DFT results

Calculations on Mg3CdCu6Ga2 (P3m1) with HSE yield a theoretical band gap of 0.00 eV. Calculations on the neutral V_P defect (site 1 of 3) in InAl5P3Sb3 (P3m1, trigonal) (48-atom cell, from the pure elements) with vdW-DF-cx (remark: doubtful: it includes the strain energy of another functional's geometry) yield a formation energy of 2.67 eV. With HISS+SOC, we obtain for a (100) slab of Pt2CuGa intermetallic (I4/mmm, tetragonal) (9.9 Å film) (remark: doubtful: it includes the strain energy of another functional's geometry) a surface energy of 1.88 J/m². With AM05, we obtain for the nickel indium tin selenide Ni3InSnSe2 (R-3m, rhombohedral) a density of states within about 0.4 eV of the Fermi level of 0.540 states/eV per atom.